* TiCo<sub>2</sub>Sn<sub>2</sub> [P-3m1]: DFT (r2SCAN) volume 16.2 Å³ per atom
* KCaAs [P6<sub>3</sub>/mmc]: hybrid DFT (HSE06) computed minimum vertical gap between the valence and conduction bands 1.51 eV